First-principles data

1. orthorhombic Ta5Mo3 (Pmm2, no. 25): DFT-HSE06 density of states N(E) averaged over approximately EF ± 0.2 eV 0.691 states/eV per atom
2. Ta2MnVPt4 (Cmmm): DFT-PBEsol density of states N(E) averaged over approximately EF ± 0.2 eV 0.640 states/eV per atom, degree of spin polarisation around EF 9.77 %, largest single-site spin moment (m_max) 2.706 Bohr magnetons
3. cubic Rh3Al (Pm-3m, no. 221): DFT-HSE06 density of states N(E) averaged over approximately EF ± 0.2 eV 0.540 states/eV per atom, average Fermi velocity 5.118 10⁵ m/s
4. AlB2-type vanadium diboride (P6/mmm, no. 191), +4.5% shear strain between [0001] and [1-100]: LDA (VWN) density of states N(E) averaged over approximately EF ± 0.2 eV 0.410 states/eV per atom, average Fermi velocity 4.859 10⁵ m/s
5. YAu2Ge2 (I4/mmm): DFT-PBEsol density of states N(E) averaged over approximately EF ± 0.2 eV 0.255 states/eV per atom
6. hexagonal Zr2S (P6_3/mmc, no. 194), -1.5% uniaxial strain along [0001]: GFN1-xTB (tight binding) density of states N(E) averaged over approximately EF ± 0.2 eV 3.771 states/eV per atom, strain energy per atom 1.205 meV/atom, σ_uniaxial (tensile > 0) -1.618 GPa
7. Ti4PAsBiSb (P2/m): DFT-HSE06 density of states N(E) averaged over approximately EF ± 0.2 eV 0.413 states/eV per atom
8. hexagonal Pd3Cu2In (P-6m2, no. 187): DFT-r2SCAN density of states N(E) averaged over approximately EF ± 0.2 eV 0.919 states/eV per atom, direction-averaged Drude plasma frequency 5.116 eV, unscreened plasma energy in the basal plane 5.589 eV, c-axis Drude plasma frequency 4.006 eV, direction-averaged ρλ 9.472 10⁻¹⁶ Ω m², product of resistivity and electron mean free path in the ab plane 7.527 10⁻¹⁶ Ω m²